{"compound": "L12 CoPt3", "system": "+3% (001) biaxial strain", "method": "HSE06", "remark": "without LO-TO splitting", "top zone-centre optical mode [1/cm]": 200}
{"compound": "intermetallic BaIn2AgZn", "space_group": "I4mm, #107", "system": "using the BaMg2AgZn cell parameters", "method": "PBEsol", "average DOS within approximately ±0.2 eV of the Fermi level [states/eV per atom]": 0.525}